We ran DFT-PBEsol on monoclinic MoAu2 [C2/c, No. 15] and found that its ρ_calc is 16.69 g/cm^3, its average nearest-neighbor distance is 2.780 angstrom, its a is 8.447 angstrom, its b lattice parameter is 4.934 angstrom, its length of lattice vector c is 5.286 angstrom and its β (conventional cell) is 117.8 degrees.
We ran DFT-PBEsol on monoclinic Cd2I3Cl3 [C2, No. 5] (+1% biaxial strain in the (001) plane) and found that its energy difference ΔE with respect to the unstrained lattice is 0.172 meV/atom and its direction-averaged in-plane stress σ_ip (positive for tension) is 0.065 GPa.
We ran DFT-r2SCAN on rhombohedral Y2Ga2AlN5 [R-3m, No. 166] and found that its lowest optical phonon frequency at Γ (imaginary shown as negative) is -142.0 1/cm.
When BaSiF6 [Fm-3m] (+3% biaxial strain in the (001) plane) is calculated with DFT-r2SCAN, the energy difference ΔE with respect to the unstrained lattice is 12.31 meV/atom and the direction-averaged in-plane stress σ_ip (positive for tension) is 2.998 GPa.